Calculated properties

We ran LDA on wurtzite GaN with Ca on 16.7% of the cation sites and Ti on 16.7% of the cation sites (stress-free, one quasi-random Ga32Ca8Ti8N48 cell, uniform polarization reversal through the layered hexagonal structure) (remark: not checked against measurements) and found that its ΔE$_{sw}$ (switching barrier) is 246.2 meV per formula unit, its ΔE(reversed − initial), same dopant site occupancy is -0.2 meV per formula unit and its ferroelectric polarization P$_s$ along c, half of the total reversal 2P_s is 122.6 μC/cm2.
We ran HSE on monoclinic (P21/c) HfO2 with Al on 12.5% of the cation sites and compensating vacancies on 3.12% of the O sites, with the dopants clustered on neighbouring sites (stress-free, Hf28Al4O62 cell) and found that its mean static k value at fixed strain is 17.0, its ε$_{min}$^S (static, smallest principal value) is 14.9, its intermediate principal value of the clamped static dielectric tensor is 16.4 and its largest principal static ε$_r$ at constant strain is 19.5.
We ran CCSD(T)//ωB97X-D3(BJ) on the gas-phase reaction e + Ir(OH) → OH⁺ + Ir + 2e (remark: not checked against measurements) and found that its 0 K thermochemical limit for the reaction is 16.28 eV.
When an isolated pair of neutral Ne and Cu atoms (lowest electronic state found, spin-unrestricted) is calculated with scalar-relativistic r²SCAN, the net number of unpaired electrons at 0.15 Å is 1, the net number of unpaired electrons at 0.2 Å is 1, the net number of unpaired electrons at 0.25 Å is 1, the net number of unpaired electrons at 0.3 Å is 1, the net number of unpaired electrons at 0.35 Å is 1 and the net number of unpaired electrons at 0.4 Å is 1.
We ran ωB97M-V/SMD//B3LYP-D4 with 12 explicit outer waters on the reaction [Cu(H$_2$O)$_4$]⁺ + C$_2$H$_3$N$_3$ ⇌ [Cu(C$_2$H$_3$N$_3$)(H$_2$O)$_2$]⁺ + 2 H$_2$O in water (ligand, in any protonation state: 1,2,4-triazole) (remark: this method missed its lab check; the method's mean absolute error on like measurements is 1.8 log units; a structure keeps a stray imaginary mode) and found that its decadic logarithm of the complexation constant at 25 °C is 3.8 and its standard free energy of reaction (ΔG°_r, 25 °C) is -21.6 kJ/mol.
When the gas-phase dissociative ionization e⁻ + AlH(NH3) → AlH⁺ + NH3 + 2 e⁻ is calculated with PBE0-D3(BJ)//ωB97X-D3(BJ) (remark: not checked against measurements), the 0 K thermochemical limit for the reaction is 8.71 eV.
We ran rev-vdW-DF2 on Sn_Si in MoSi$_2$(112) (tetragonal phase, Si termination, depth 4.4 Å) (remark: this method missed its lab check on pure metals) and found that its substitution energy E$_{sub}$ (Sn from solid α-Sn, Si to solid Si) is 1.79 eV.
When W_Al at the Σ5 (310)[001] STGB of CsCl-type RhAl (one solute atom per 0.84 nm²) is calculated with RPBE (remark: not checked against measurements), the energy of the solute at its most stable segregation site minus that on a substitutional site in bulk RhAl is -1.23 eV.
We ran ωB97M-V with measured sublimation enthalpies and rev-vdW-DF2's formation energy of the solid on the reaction Ni(iPr-dad)2(g) + 2 SiH3N(CH3)2(g) → NiSi2(s) + iPr-dad(g) + CH3CHCH2(g) + 5/3 CH2CCH2(g) + 4 HCN(g) + 26/3 H2(g) (iPr-dad: 1,4-diisopropyl-1,4-diazabutadiene) (remark: this method missed its lab check) and found that its 298 K reaction enthalpy is 9.07 eV.
When the product complex of the gas-phase reaction Al(CH3CH(CH3)O)(CH3)2 + SiH(NH2)3 → AlH(CH3CH(CH3)O)(CH3) + Si(CH3)(NH2)3 (singlet; second reactant: a molecular model of a hydride on nitride; surface modeled: silicon nitride) is calculated with ωB97X-D3(BJ), the length of the Al–C bond that is cleaved in the reaction is 3.62 Å, the Mayer bond order of the Al–C bond broken in the reaction is 0.00, the length of the Si–H bond that is cleaved in the reaction is 3.90 Å, the Mayer bond order of the Si–H bond broken in the reaction is 0.00, the distance between the Al and H atoms that become bonded in the reaction is 1.61 Å and the bond order (Mayer) of the Al–H bond formed on going from reactants to products is 0.98.
When Zr on Al's site in α-Al2O3 (space group R-3c) (charge 0, spin 1/2, about C1 symmetry, nucleus: Al with 6 O at 1.84 to 1.97 Å, 3.57 Å from the atom with the most spin) is calculated with r²SCAN on HSE06 geometries (remark: the sign means little, as η is near 1), the ²⁷Al C$_Q$ is 2.42 MHz.
When HI adsorbed on Si-terminated ZrSi2(021) (axes c < a < b) is calculated with rev-vdW-DF2, the zero-point energy change on adsorption (ΔZPE) is 0.03 eV, the adsorbate net charge from Bader charge analysis is -0.08 e, the Δφ on adsorption at 0.92 nm² per adsorbate is -0.33 eV and the largest harmonic frequency of the adsorbed species is 1801 cm⁻¹.
When a full inhibitor layer of trimethoxy(phenyl)silane (bound by SiPh(OMe)3 → SiC9H13O3* + ½ H2) on pristine W(110) (1.48 nm² cell, 1.3 molecules per nm²) is calculated with rev-vdW-DF2//r²SCAN+rVV10 (remark: r2SCAN+rVV10 missed its lab check on layers' densities and losses; a molecule has in effect broken), the layer-averaged reaction energy per molecule is -2.92 eV and the energy change on re-adsorption of the most loosely bound inhibitor molecule is -2.48 eV.
We ran PBEsol on r²SCAN geometries on Co_i in a-SiN:H ([H] = 20 at.%) (charge 0, mean over cells' lowest sites) (remark: not checked against measurements; the glass is a bond-switching model; the glass settled further in some cells) and found that its solution energy with respect to elemental bulk Co is 1.67 eV and its solution energy relative to an isolated Co atom is -4.15 eV.
When fluorine at an interstitial site next to a fluorine dopant on a nitrogen site (F$_{\mathrm{i}}$–F$_{\mathrm{N}}$) in GaN (gallium(III) nitride) (in its lowest form at each charge) is calculated with DD-r²SCAN (remark: not checked against measurements), the trace of the relaxation volume tensor for q = +1, E$_F$ at the VBM is 12.6 Å³, the relaxation volume for q = +1, E$_F$ at the CBM is 18.7 Å³, the change in formation energy per unit tensile biaxial strain in the (001) plane for charge state +1 with the Fermi level at the valence band maximum is -303 meV/%, the minimum ∂E$_{form}$/∂ε over orientations, uniaxial tension along [100] with lateral relaxation, charge state +1, Fermi level at E$_v$ is -140 meV/% and the formation energy change per unit tensile strain under [100] uniaxial stress, highest value over orientations, q = +1, E$_F$ at the valence band maximum is -79 meV/%.
We ran HSE on a substitutional copper atom (CuSi) in Si (silicon) (charge +1, spin 1, about C3v symmetry, nucleus: Si with 4 Si at 2.36 Å, 7.7 Å from the atom with the most spin, mean of 6 alike) (remark: the ground state is unsure) and found that its ∫(ρ↑ − ρ↓) dV over the atom's Voronoi cell is 0.013 electrons, its l = 0 projected spin population in the atom's PAW sphere is 0.001 electrons, its l = 1 component of the spin population in the atom's PAW sphere is 0.005 electrons and its d-projected spin magnetization within the atom's PAW sphere is 0.001 electrons.
When 2H-WSe$_2$:Re (P63/mmc, [Re] = 6.7×10²⁰ cm⁻³, 4.17% of W sites) (bulk layered crystal, periodic array of neutral dopants, at the undoped r2SCAN+rVV10 lattice, site symmetry mm2, no spin-orbit coupling) is calculated with TASK on r²SCAN+rVV10 geometries (remark: not checked against measurements; another form is close in energy, and other methods may prefer it), the doping-induced valence band edge shift (aligned at the host cores) is -0.032 eV, the unfolded spectral weight of the valence band maximum is 97 %, the Re character at the top of the valence band is 4.5 %, the E$_v$(minority spin) − E$_v$(majority spin) is 0.041 eV, the E$_C$(doped) − E$_C$(undoped) with the host cores aligned is -0.032 eV and the spectral weight P$_{Km}$(k) of the conduction band edge state is 73 %.
We ran harmonic transition-state theory on RPBE//rev-vdW-DF2 on the reaction Ru(tmm)(CO)3* → Ru(tmm)(CO)2* + CO* on Ru(0001) precovered with 7.5 H per nm² (1.59 nm² cell, tmm: trimethylenemethane) (remark: no saddle, as the path falls straight to the products; may be too fast, as any rise to the separated fragments isn't counted) and found that its log₁₀ of the reaction probability per gas-surface collision at 300 °C, without blocking by the layer is -0.1.
We ran HSE06-D3(BJ)//r²SCAN+rVV10 on (1,3-cyclohexadiene)(p-cymene)ruthenium adsorbed on amorphous TiO$_2$ with 4.1 OH/nm² (1.46 nm² cell) (remark: not checked against measurements; one patch of a glass that a learned potential made) and found that its molecular adsorption energy (negative if bound) is -1.56 eV.
We ran CCSD(T)//ωB97X-D3(BJ) on the gas-phase dissociative ionization e⁻ + SbMe3 → SbMe2⁺ + CH3 + 2 e⁻ (remark: not checked against measurements) and found that its 0 K thermochemical limit for the reaction is 9.99 eV.
When the dissociation step *Ir(CH$_2$CHCH$_2$)(CO)$_3$ → *Ir(CO)$_3$ + *CH$_2$CHCH$_2$ on the (111) facet of Ir is calculated with rev-vdW-DF2 (remark: this method missed its lab check; it probably has a faster way to split), the apparent activation barrier, referenced to the gas-phase reactant is -3.34 eV.
We ran r²SCAN on Hf$_{0.5}$Zr$_{0.5}$O$_2$:Ge (Pca2₁, Ge on 6.25% of cation sites) (clamped to the polar phase's (001) plane at -2% biaxial strain, in its own lowest orientation, one quasi-random Hf15Zr15Ge2O64 cell) (remark: not checked against measurements) and found that its min(a$_{pc}$, b$_{pc}$, c$_{pc}$) is 4.928 Å, its intermediate pseudocubic lattice parameter is 5.196 Å and its largest of the three pseudocubic cell lengths is 5.317 Å.
When the gas-phase reaction ZrFCl3 → ZrFCl2 + Cl is calculated with a collision-limit estimate on ωB97M-V//PBE0-D3(BJ) (remark: not checked against measurements), the log10(k∞,max/s⁻¹) at 200 °C is -35.6, the log10(k∞,max/s⁻¹) at 300 °C is -26.5 and the log10(k∞,max/s⁻¹) at 400 °C is -20.0.
When a silicon dopant on a hafnium site (SiHf) in HfO$_2$ (hafnia) (space group Pca2$_1$) is calculated with r²SCAN (remark: this charge state isn't settled), the minimum Si–O interatomic distance in charge state +4 is 1.70 Å, the silicon displacement from the lattice site in the +4 charge state is 0.70 Å, the minimum Si–O interatomic distance in charge state +2 is 1.73 Å, the silicon displacement from the lattice site in the +2 charge state is 0.38 Å, the minimum Si–O interatomic distance in charge state +1 is 1.79 Å and the silicon displacement from the lattice site in the +1 charge state is 0.37 Å.